{"formula": "slab model of the orthorhombic Pca21 ZrO2 (111) surface (free-standing, 6 cation layers)", "case": "polar axis c, with 1 × (OH⁻ added on the positive face and H⁺ added on the negative face), doped with 1 Al for Zr and 1 interstitial H per 46 Å² cell, dopants in the outermost cation layer at the polarization's positive face", "xc": "r²SCAN on r²SCAN+rVV10 geometries", "remark": "the same calculation in r2SCAN+rVV10 missed its lab check", "dopant segregation energy referenced to the central layers of the film (negative values favour segregation) [eV per Al]": -1.201}
{"formula": "free-standing β-Ga2O3 (100) slab (C2/m phase) with 6 cation layers", "case": "1 aluminum in place of gallium per 35 Å² cell, outermost cation layer, clean surfaces, 2×1, Miller indices from a 12.2×3.0×5.8 Å cell", "xc": "one-shot HSE06 on r²SCAN+rVV10 orbitals and geometries", "remark": "the same calculation in r2SCAN+rVV10 missed its lab check", "dopant segregation energy referenced to the central layers of the film (negative values favour segregation) [eV per Al]": 0.227}